{"formula": "amorphous gallium-zinc oxide (5:1 Ga:Zn)", "case": "O atom (bonded to 3 Ga; 2.66 Å from the defect) at an O vacancy holding two H (charge 0; as two H on metals; the missing O was bonded to 2 Ga and 2 Zn; nearest metals Zn at 1.8 Å, Ga at 2.0 Å, Ga at 2.1 Å, Zn at 2.3 Å and Ga at 3.3 Å)", "xc": "LAK on r2SCAN geometries", "remark": "such values missed their lab check; a learned potential made the glass", "quadrupole coupling C_Q of ¹⁷O [MHz]": 5.15}
{"formula": "amorphous InGaZnO4 quenched at 3 K/ps", "case": "O atom (bonded to 2 Ga and 1 Zn at 1.82 to 1.99 Å), pristine, quenched model 5", "xc": "HSE06 on r2SCAN geometries", "remark": "such values missed their lab check; a learned potential made the glass", "quadrupole coupling C_Q of ¹⁷O [MHz]": 4.49}
{"formula": "amorphous In-Ga-Zn oxide (In:Ga:Zn = 5:1:3)", "case": "O atom (bonded to 3 In and 1 Zn at 1.94 to 2.22 Å), defect-free, quenched sample 3", "xc": "LAK on r2SCAN geometries", "remark": "such values missed their lab check; a learned potential made the glass", "quadrupole coupling C_Q of ¹⁷O [MHz]": 2.70}
{"formula": "amorphous oxide with a metal composition of In:Ga:Zn = 4:2:3", "case": "O atom (bonded to 2 In and 1 Ga; 1.66 Å from the defect) at interstitial H (charge +1; as a hydroxyl; nearest metals Ga at 2.4 Å, In at 2.7 Å, Ga at 2.8 Å, In at 2.8 Å and In at 2.8 Å)", "xc": "HSE06 on r2SCAN geometries", "remark": "such values missed their lab check; a learned potential made the glass; the sign means little, as η is near 1", "quadrupole coupling C_Q of ¹⁷O [MHz]": 2.58}
{"formula": "amorphous oxide with a metal composition of In:Ga:Zn = 5:1:6", "case": "O atom (bonded to 2 In and 1 Zn at 1.99 to 2.16 Å), pristine, quenched model 2", "xc": "HSE06 on r2SCAN geometries", "remark": "such values missed their lab check; a learned potential made the glass", "quadrupole coupling C_Q of ¹⁷O [MHz]": 4.82}
{"formula": "amorphous oxide with a metal composition of In:Ga:Zn = 1:3:6", "case": "O atom (bonded to 1 In, 1 Ga and 1 Zn; 3.62 Å from the defect) at interstitial H (charge +1; as a hydroxyl; nearest metals Zn at 2.5 Å, In at 2.5 Å, Zn at 2.8 Å, In at 2.8 Å and Zn at 2.8 Å)", "xc": "r²SCAN", "remark": "such values missed their lab check; a learned potential made the glass", "quadrupole coupling C_Q of ¹⁷O [MHz]": 4.06, "field-gradient asymmetry η": 0.70}
{"formula": "amorphous oxide with a metal composition of In:Ga:Zn = 10:1:1", "case": "O atom (bonded to 4 In; 3.67 Å from the defect) at an O vacancy holding two H (charge 0; as two H on metals; the missing O was bonded to 4 In; nearest metals In at 2.1 Å, In at 2.2 Å, In at 2.3 Å, In at 2.3 Å and In at 3.4 Å)", "xc": "LAK on r2SCAN geometries", "remark": "such values missed their lab check; a learned potential made the glass", "quadrupole coupling C_Q of ¹⁷O [MHz]": 2.44}
{"formula": "amorphous oxide with a metal composition of In:Ga:Zn = 4:1:1", "case": "O atom (bonded to 1 In, 2 Ga and 1 Zn; 3.60 Å from the defect) at an O vacancy holding one H (charge +1; as H on metal; the missing O was bonded to 2 In and 1 Ga; nearest metals In at 2.0 Å, In at 2.2 Å, Ga at 2.9 Å, In at 3.3 Å and In at 3.9 Å)", "xc": "r²SCAN", "remark": "such values missed their lab check; a learned potential made the glass; includes a lasting rearrangement of the glass", "quadrupole coupling C_Q of ¹⁷O [MHz]": 4.63, "field-gradient asymmetry η": 0.36}